DFT results

According to DFT-PBEsol, ZnCd7SeTe7 [No. 25] has a volume of 33 Å³/atom.
According to HISS, Zr6Al2P [No. 189] has a volume of 20 Å³/atom.
At the DFT (r2SCAN) level, BaZnSe2 [No. 84] shows a volume of 36 Å³/atom.
According to MACE-MPA-0 (machine-learned potential), B4AsP3 [No. 215] has a volume of 12 Å³/atom.
At the PET-OMat-S (machine-learned potential) level, MoPt5 [No. 189] shows a volume of 16 Å³/atom.
According to DFT-PBEsol, Ca2ZnCdP2 [No. 10] has a volume of 22 Å³/atom.
At the r2SCAN+D3(BJ) level, ScSbTe [No. 139] shows a volume of 25 Å³/atom.
At the DFT (r2SCAN) level, In5P3Sb2 [No. 5] shows a volume of 29 Å³/atom.